Simulation summary

Compound  System  Method  Remark  Molecular adsorption energy (negative if bound) [eV]
amorphous SiO2 with 4.1 OH per nm²  aniline adsorbed, 1.45 nm² cell  HSE06-D3(BJ)//r2SCAN+rVV10  not checked against measurements; one patch of a glass that a learned potential made; the slab has a lower form  -1.16
bare Ru(0001)  HfCl4 adsorbed on a full inhibitor layer of pyridine (bound by pyridine → pyridine*; 2.5 per nm²), 1.57 nm² cell  rev-vdW-DF2//r2SCAN+rVV10  not checked against measurements; the inhibitors move aside, over an unknown barrier  -0.96
a-Si3N4 with 4.3 NH2/nm² and 4.3 NH/nm²  RuO4 adsorbed on a full inhibitor layer of octylphosphonic acid (bound by OctPO3H2 + NH2* → PC8H18O3* + NH3; 4.3 per nm²), less one molecule per cell,, 1.16 nm² cell  r2SCAN+rVV10  not checked against measurements; one patch of a glass that a learned potential made; the reference layer relaxed to a lower form; the slab has a lower form  -0.41
W(110) (clean surface)  dichlorobis(cyclopentadienyl)hafnium adsorbed on a full inhibitor layer of (dimethylamino)trimethylsilane (bound by SiMe3(NMe2) → SiC5H14N* + ½ H2; 2.0 per nm²), less one molecule per cell,, 1.48 nm² cell  r2SCAN+rVV10  not checked against measurements  -1.88